DFT results

A Mg substitutional on B (Mg_B) in h-boron nitride (at the measured lattice, charge 0, spin 1/2, about C1 symmetry, nucleus: B with 3 N at 1.42 to 1.45 Å, 1.42 Å from the atom with the most spin) was studied in r²SCAN on HSE06 geometries, where its quadrupole coupling eQVzz/h of ¹¹B equals 3.72 MHz and its net spin on the atom (in its Voronoi cell) equals -0.001 electrons.